{"formula": "Al-Zr compound Al3Zr", "sg": "I4/mmm, no. 139", "case": "complex formed by a missing zirconium atom and an interstitial nitrogen atom, D023 structure", "xc": "r2SCAN", "remark": "not checked against measurements", "formation energy relative to that of N's most stable site (extreme Al-rich limit, where a native defect costs no energy) [eV]": 0.00, "formation energy relative to that of N's most stable site (extreme Zr-rich limit, where a native defect costs no energy) [eV]": 2.00, "formation energy relative to that of N's most stable site (chemical potentials midway between their two extremes) [eV]": 0.60}